DFT results

compound & space group & functional & remark & result \\
\hline
Pd$_{4}$TaMg$_{3}$ & P4/mmm & HSEsol & - & calculated band gap 0.00 eV \\
SrH$_{2}$GeO$_{2}$BrCl & Cm & r2SCAN & without LO-TO splitting & top optical phonon 3695 cm⁻¹ \\